DFT results

polar orthorhombic (Pca21) ZrO2 with Ce on 9.38% of the cation sites, stress-free, one quasi-random Zr29Ce3O64 cell, uniform polarization reversal with the polar and spacer layers swapping roles
functional: HSE06 on r2SCAN+rVV10 geometries
remark: not checked against measurements
switching barrier: 25.5 meV per formula unit

Pca2_1 HfO2:(Gd,Ti) with 6.25% Gd and 3.12% Ti on the cation sublattice and 1.56% charge-compensating V_O on the O sublattice, zero stress, single Hf29Gd2TiO63 SQS, homogeneous polarization switching via Pbcm, O ions crossing the cation planes
functional: HSE06 on r2SCAN+rVV10 geometries
remark: not checked against measurements
switching barrier: 175.4 meV per formula unit